crystal, system, theory, remark, BDE at 0 K [eV]
reaction B(SH)3(g) → B(SH)2(g) + SH(g), -, PBE0-D3(BJ)//ωB97X-D3(BJ), not checked against measurements, 4.23
gas-phase dissociation Ru(dmbd)(CO) → Ru(CO) + dmbd, "dmbd: 2,3-dimethylbutadiene", PBE0-D3(BJ)//ωB97X-D3(BJ), not checked against measurements, 2.67
gas-phase dissociation SnMe3(dmp) → SnMe3 + dmp, dmp: 3-dimethylaminopropyl, ωB97M-V//ωB97X-D3(BJ), not checked against measurements, 2.95
vapor-phase elimination of atomic H from WHF2 to give WF2, -, B2GP-PLYP-D3(BJ)//ωB97X-D3(BJ), not checked against measurements; a ground state's spin is unsure, 2.44
reaction ZnCl2(CO)(g) → ZnCl2(g) + CO(g), -, CCSD(T)//ωB97X-D3(BJ), not checked against measurements, 0.19
vapor-phase elimination of atomic F from SiFBr3 to give SiBr3, -, B2GP-PLYP-D3(BJ)//ωB97X-D3(BJ), not checked against measurements, 6.31
gas-phase dissociation GeH3(NHMe) → GeH2(NHMe) + H, -, B2GP-PLYP-D3(BJ)//ωB97X-D3(BJ), not checked against measurements, 3.33
vapor-phase elimination of atomic Cl from SFCl to give SF, -, PBE0-D3(BJ)//ωB97X-D3(BJ), not checked against measurements, 2.84
vapor-phase elimination of atomic F from SbFCl2 to give SbCl2, -, CCSD(T)//ωB97X-D3(BJ), not checked against measurements, 4.69
gas-phase dissociation HfCl(OMe)3 → Hf(OMe)3 + Cl, -, ωB97M-V//ωB97X-D3(BJ), not checked against measurements, 5.45
vapor-phase elimination of atomic Cl from IrHCl3 to give IrHCl2, -, ωB97M-V//ωB97X-D3(BJ), not checked against measurements, 2.34
vapor-phase elimination of atomic Cl from CHFClI to give CHFI, -, PBE0-D3(BJ)//ωB97X-D3(BJ), not checked against measurements, 3.36
gas-phase dissociation InH(NEt2) → In(NEt2) + H, -, CCSD(T)//ωB97X-D3(BJ), not checked against measurements, 0.99
vapor-phase elimination of atomic H from CF3CF2CH3 to give CF3CF2CH2, "parent molecule: 1,1,1,2,2-pentafluoropropane", B2GP-PLYP-D3(BJ)//ωB97X-D3(BJ), not checked against measurements, 4.38
the gas-phase dissociation SiH3Cl → SiH3 + Cl, -, B2GP-PLYP-D3(BJ)//ωB97X-D3(BJ), not checked against measurements, 4.58
gas-phase monomerization of [ZnCl2]2, -, B2GP-PLYP-D3(BJ)//ωB97X-D3(BJ), not checked against measurements, 0.94
gas-phase dissociation SnCl2(NMe2) → SnCl2 + NMe2, -, B2GP-PLYP-D3(BJ)//ωB97X-D3(BJ), not checked against measurements, 1.06
gas-phase dissociation GaMe(PH3) → Ga(PH3) + CH3, -, PBE0-D3(BJ)//ωB97X-D3(BJ), not checked against measurements, 2.43
gas-phase dissociation SeH(SMe) → SeH + SMe, -, ωB97M-V//ωB97X-D3(BJ), not checked against measurements, 2.29
gas-phase dissociation MoF5(NHMe) → MoF4(NHMe) + F, -, r2SCAN-D4//ωB97X-D3(BJ), not checked against measurements, 3.72
gas-phase dissociation W(OMe)3 → W(OMe)2 + OCH3, -, PBE0-D3(BJ)//ωB97X-D3(BJ), not checked against measurements; a ground state's spin is unsure, 3.56
the gas-phase dissociation AsOF3 → AsF3 + O, -, PBE0-D3(BJ)//ωB97X-D3(BJ), not checked against measurements, 2.67
the gas-phase dissociation Sn(O)H → SnH + O, -, PBE0-D3(BJ)//ωB97X-D3(BJ), not checked against measurements, 3.56
gas-phase dissociation TiCpH2 → TiH2 + Cp, -, r2SCAN-D4//ωB97X-D3(BJ), not checked against measurements, 4.02